DFT results

ordered BaSe0.2S0.8 (Immm) was studied in r2SCAN+rVV10, where its b-axis hole mass mh,b equals 0.44 mₑ, its hole effective mass along a equals 2.0 mₑ and its hole eff. mass (c direction) equals 2.3 mₑ.
Within r2SCAN+rVV10, LiSnCl3 (R3c) is found to have a hole effective mass in the ab plane of 8.6 mₑ and a hole eff. mass (c direction) of 4.9 mₑ.
Within r2SCAN+rVV10, K2Pb2Se2S (C2/m) is found to have a hole effective mass along a direction 20° from [101] of 0.24 mₑ, a b-axis hole mass mh,b of 1.6 mₑ and a hole effective mass along a direction 18° from [10−1] of 3.4 mₑ.
C4H10Cl2FeN2 (C2/c) was studied in r2SCAN+rVV10, where its hole eff. mass (c direction) equals 4.6 mₑ.